{"formula": "SrZn2InGe", "sg": "I4mm", "case": "on the lattice of SrMg2InGe", "xc": "DFT (r2SCAN)", "density of states within about 0.2 eV of the Fermi level [states/eV per atom]": 0.215}
{"formula": "Li₃Ag₂Cu", "sg": "Amm2, no. 38", "case": "(001) biaxial strain, ε = -2%", "xc": "DFT (r2SCAN)", "density of states within about 0.2 eV of the Fermi level [states/eV per atom]": 0.299, "energy relative to the unstrained cell [meV/atom]": 3.034, "mean in-plane stress, positive in tension [GPa]": -1.601}
{"formula": "NaBi₂", "sg": "Fd-3m, no. 227", "xc": "DFT-PBEsol", "remark": "doubtful: the k-mesh, or the interpolation on it, may be too coarse", "density of states within about 0.2 eV of the Fermi level [states/eV per atom]": 0.308}
{"formula": "PbGeTe₆", "sg": "P4/mmm, no. 123", "case": "(110) biaxial strain, ε = +1.6%", "xc": "DFT-PBEsol", "density of states within about 0.2 eV of the Fermi level [states/eV per atom]": 0.398, "mean in-plane stress, positive in tension [GPa]": 0.889}
{"formula": "Co₃Al", "sg": "P4/mmm, no. 123", "xc": "DFT-PBEsol", "remark": "doubtful", "density of states within about 0.2 eV of the Fermi level [states/eV per atom]": 1.256, "mean Fermi velocity [10⁵ m/s]": 2.145}
{"formula": "SnSeTe", "sg": "C2/m, no. 12", "case": "with the lattice vectors of PtSeTe", "xc": "optB88-vdW", "density of states within about 0.2 eV of the Fermi level [states/eV per atom]": 0.370}
{"formula": "Zr2HfCu3", "sg": "P4/mmm", "xc": "hybrid DFT (HSE06)", "remark": "doubtful: the cells may be in different spin or electronic states, so their differences needn't come from the stated change", "density of states within about 0.2 eV of the Fermi level [states/eV per atom]": 1.010}
{"formula": "Ni₂CuSe₆", "sg": "C2/m, no. 12", "xc": "r2SCAN+D3(BJ)", "density of states within about 0.2 eV of the Fermi level [states/eV per atom]": 0.444}
{"formula": "LiScRhPt", "sg": "F-43m, no. 216", "xc": "DFT (LDA)", "density of states within about 0.2 eV of the Fermi level [states/eV per atom]": 0.324, "mean Fermi velocity [10⁵ m/s]": 7.790}
{"formula": "LaZrN₂", "sg": "P4/mmm, no. 123", "xc": "DFT (r2SCAN)", "density of states within about 0.2 eV of the Fermi level [states/eV per atom]": 0.275, "mean Fermi velocity [10⁵ m/s]": 7.548, "shear modulus (Hill average) [GPa]": 106.2, "Young's modulus (Hill average) [GPa]": 266.0, "elastic constant C11 [GPa]": 299.3, "elastic constant C12 [GPa]": 133.8}
{"formula": "Ta", "sg": "Fd-3m, no. 227", "xc": "WC", "density of states within about 0.2 eV of the Fermi level [states/eV per atom]": 1.103}
{"formula": "BaPdBi₂", "sg": "Cmcm, no. 63", "case": "with the lattice vectors of BaPdSb₂", "xc": "DFT-PBEsol", "density of states within about 0.2 eV of the Fermi level [states/eV per atom]": 0.288}
{"formula": "Co₃Pt₅", "sg": "P4/mmm, no. 123", "xc": "BEEF-vdW", "density of states within about 0.2 eV of the Fermi level [states/eV per atom]": 1.006, "spin polarisation near the Fermi level [%]": -60.84, "largest spin moment on one atom [μB]": 2.014}
{"formula": "face-centered cubic Mo", "xc": "HSE03", "density of states within about 0.2 eV of the Fermi level [states/eV per atom]": 1.070, "mean Fermi velocity [10⁵ m/s]": 6.104}
{"formula": "Mo2Co3Al", "sg": "Cmmm", "case": "at 4 GPa", "xc": "vdW-DF2", "density of states within about 0.2 eV of the Fermi level [states/eV per atom]": 0.873}
{"formula": "Zr₅AlC₂", "sg": "P-6m2, no. 187", "xc": "DFT (r2SCAN)", "density of states within about 0.2 eV of the Fermi level [states/eV per atom]": 0.391}